In2AlP3 [I-4m2] by GGA-PBEsol → E_form -0.32 eV per atom
TiZrSi [R3m] by SCAN (remark: doubtful: it includes the strain energy of another functional's geometry) → E_form -0.28 eV per atom
rock salt SrTe [Fm-3m] by GGA-PBE → E_form -1.75 eV per atom
VSb2 [I4/mcm] by LDA → E_form -0.13 eV per atom
W2MoTa [P4/mmm] by r²SCAN → E_form -0.08 eV per atom
Ga8CaSr [Cmmm] by PBE+D4 (remark: doubtful: it includes the strain energy of another functional's geometry) → E_form -0.37 eV per atom
TiNbHfN3 [I4mm] by r²SCAN → E_form -1.66 eV per atom
AlWHfC [P-6m2] by r²SCAN → E_form -0.41 eV per atom